According to DFT (r2SCAN), tetragonal In2Ti6N (space group P4/mmm) has a calculated VBM–CBM gap of 0.00 eV.

According to hybrid DFT (HSE06), orthorhombic ordered Mg0.75Zn0.25O (space group Cmmm) has a calculated VBM–CBM gap of 5.29 eV.

According to SCAN+rVV10, orthorhombic carbon dioxide (space group Pnma) (relaxed from Pnma) has a calculated VBM–CBM gap of 7.21 eV.

According to vdW-DF-cx, CoPtCu5 (space group Cm) (+1% biaxial strain in the (001) plane) has a calculated VBM–CBM gap of 0.00 eV.

According to B3PW91, rhombohedral Ge6SnSe8 (space group R-3) ([1-100], [0001] shear strain component = +3.6%) has a calculated VBM–CBM gap of 1.24 eV.

At the evGW0@r2SCAN level, orthorhombic SnHg2SiP4 (space group Aem2) shows a calculated VBM–CBM gap of 0.58 eV.

According to DFT (PBEsol), Ca3Cr2O7 (space group I4/mmm) (remark: not the ground state) has a calculated VBM–CBM gap of 0.00 eV.

According to WC, cubic Pt3Ru (space group Pm-3m) has a calculated VBM–CBM gap of 0.00 eV.

According to hybrid DFT (HSE06), La2Fe17 (space group R-3m) (+2% biaxial strain in the (0001) plane, other dimensions held) has a calculated VBM–CBM gap of 0.00 eV.

At the HSE12 level, monoclinic Sr2Pb2Mg2P2BiSb (space group Cm) shows a calculated VBM–CBM gap of 0.81 eV.

At the SCAN level, triclinic Mo2MgCaN6 (space group P1) shows a calculated VBM–CBM gap of 0.46 eV.

At the hybrid DFT (HSE06) level, monoclinic SnAlPd2 (space group P2_1/c) (ε_[001] = -2.4%, uniaxial) shows a calculated VBM–CBM gap of 0.00 eV.

According to HSEsol, trigonal OsMnBaO6 (space group P312) ((0001)-plane biaxial strain: -3%) has a calculated VBM–CBM gap of 0.00 eV.

At the HISS level, orthorhombic In3AgAu2Y2Ca (space group Ima2) shows a calculated VBM–CBM gap of 0.00 eV.

According to hybrid DFT (HSE06), rhombohedral In7NP3As3 (space group R3m) has a calculated VBM–CBM gap of 0.00 eV.

According to M05-2X, orthorhombic CSi5 (space group C222) ((010)-plane biaxial strain: +1.5%) has a calculated VBM–CBM gap of 2.56 eV.

According to hybrid DFT (HSE06), rhombohedral AlW6Ti (space group R-3m) has a calculated VBM–CBM gap of 0.00 eV.

According to evGW0@PBEsol, orthorhombic SnBrI (space group Pnma) ((001)-plane biaxial strain: +0.5%) has a calculated VBM–CBM gap of 3.38 eV.

According to SOGGA11-X, tetragonal OsRbCsO4 (space group I-4) has a calculated VBM–CBM gap of 4.50 eV.

According to hybrid DFT (HSE06), tetragonal Pd8W (space group I4/mmm) (in the unit cell of WRu8) has a calculated VBM–CBM gap of 0.00 eV.

According to r2SCAN+rVV10, orthorhombic Pd2CoTi3Ge3 (space group Amm2) (biaxially strained by +1% in the (001) plane, cell otherwise fixed) has a calculated VBM–CBM gap of 0.00 eV.

According to HISS, monoclinic Co8AgNiPt2 (space group P2/m) (ε_[010] = -2%, uniaxial) has a calculated VBM–CBM gap of 0.00 eV.

At the DFT (r2SCAN) level, rhombohedral AgPt (space group R-3m) (biaxially strained by +1% in the (0001) plane, cell otherwise fixed) shows a calculated VBM–CBM gap of 0.00 eV.

According to DFT (r2SCAN), trigonal Cd6S2SeTe3 (space group P3m1) has a calculated VBM–CBM gap of 0.44 eV.